DFT results

Compound & System & Method & Remark & Energy referenced to the polar Pca21 structure [meV per formula unit] \\
\hline
ZrO$_2$ with the monoclinic P21/c structure and dual cation substitution by Y (3.12%) and V (3.12%) & stress-free, Zr$_{30}$YVO$_{64}$ SQS supercell, one configuration & r²SCAN+rVV10 & not checked against measurements & -25.9 \\
tetragonal P42/nmc HfO$_2$ with Si and Sn substituting 3.12% and 3.12% of the cations, respectively & stress-free, Hf$_{30}$SiSnO$_{64}$ SQS supercell, one configuration & r²SCAN+rVV10 & this method missed its lab check; the tetragonal cell is distorted, and is tetragonal only on average & 16.8 \\
monoclinic (P21/c) HfO$_2$ with Y on 12.5% and Ti on 6.25% of cation sites and compensating vacancies on 3.12% of O sites & stress-free, Hf$_{26}$Y$_4$Ti$_2$O$_{62}$ SQS supercell, one configuration & HSE06 on r²SCAN+rVV10 geometries & not checked against measurements; the polar phase is strongly distorted & -47.1 \\
tetragonal (P42/nmc) ZrO2 with Y on 3.12% of the cation sites, Gd on 3.12% of the cation sites and compensating vacancies on 1.56% of the O sites & stress-free, one quasi-random Zr30YGdO63 cell & GGA-PBEsol & the same calculation in r2SCAN+rVV10 missed its lab check & -2.0 \\